Compound, Case, Functional, Remark, Result
Ca-doped polar orthorhombic Hf0.5Zr0.5O2 (Pca2₁) with Ca on 6.25% of cation sites and charge-compensating vacancies on 3.12% of O sites, "polar-phase (001) in-plane lattice, ε_∥ = +2%, this phase in its lowest-energy epitaxial orientation, single quasirandom Hf15Zr15Ca2O62 supercell", HSE06 on r²SCAN+rVV10 geometries, not checked against measurements, calculated band gap (counting any defect levels) 5.1 eV
amorphous 1:3:2 indium-gallium-zinc oxide, "Zn atom (bonded to 4 O at 1.93 to 2.01 Å), pristine, quenched model 6", r²SCAN with semicore states, such values missed their lab check; a learned potential made the glass, quadrupole coupling C_Q of ⁶⁷Zn 14.1 MHz
4H-SiC(11-20) with 18.6 Cl per nm² adsorbed onto the initially bare surface, "removal of one surface atom as SiCl3(g), 1.07 nm^2 surface supercell", rev-vdW-DF2//r²SCAN+rVV10, "not checked against measurements; a rebuilt layer, which a real surface needn't reach; an upper bound", "removal energy (at the easiest site found, with any ligands taken from the surface) 0.84 eV"
"2×1-reconstructed Si(001) with rebonded SB steps, otherwise H-terminated", "reaction SiH2Br2(g) → SiH2Br* + Br* (dissociative adsorption) at two neighbouring rebonded atoms at a step's foot (bare Si and bare Si), periodic surface cell, 4.73 nm²", rev-vdW-DF2//r²SCAN+rVV10, not checked against measurements, adsorption energy before reaction (negative if bound) -0.62 eV; reaction energy (from the separated reactants to the product) -2.71 eV
reaction Ru(Me-amd)2(CO)2* → Ru(Me-amd)(CO)2* + Me-amd* on Ru(10-15) precovered with 11.8 H per nm², "1.69 nm² cell, Me-amd: N,N'-dimethylacetamidinate", harmonic transition-state theory on r²SCAN+rVV10//rev-vdW-DF2, "the same calculation in rev-vdW-DF2 missed its lab check on clean surfaces' barriers; the barrier may be far too high, as the path may not begin at the reactant's lowest pose; the saddle has no imaginary mode on a rigid slab; any barrier to entering the layer is left out; may be too fast, as any rise to the separated fragments isn't counted", "log10 of the reaction probability per collision from the gas (300 °C, if the layer doesn't block it) 0.0"
Ti diffusion along the Σ11 [1-10] symmetric tilt boundary with a (113) boundary plane in fcc Ir, -, RPBE, the same calculation in r2SCAN missed its lab check, segregation energy from its most stable site in bulk Ir (negative if bound) 0.00 eV
polar o-HfO2 co-doped on the cation sublattice with Si (3.12%) and Ti (3.12%), "stress-free, single Hf30SiTiO64 special quasirandom structure, lowest-barrier path found without constraints for polarization reversal in 32 formula units", DFT (r2SCAN), not checked against measurements, switching barrier 30.1 meV per formula unit
orthorhombic Pmc2₁ MgZnO2 with W at 2.6×10²¹ cm⁻³ on 12.5% of Zn sites, "long-range-ordered alloy, q = 0 dopant with periodic images, r2SCAN lattice of the undoped host, site point group m, no SOC", DFT (r2SCAN), "not checked against measurements; the host is distorted throughout the cell; another form is close in energy, and other methods may prefer it; the valence band edge is ill-defined", mean energy of the lowest majority-spin W d level in the conduction band (above the valence band edge) 4.27 eV; bottom of the lowest majority-spin W d level in the conduction band (above the valence band edge) 4.02 eV; top of the lowest majority-spin W d level in the conduction band (above the valence band edge) 4.53 eV; filling of the lowest majority-spin W d level in the conduction band 0.0 %; share on W of the lowest majority-spin W d level in the conduction band 57 %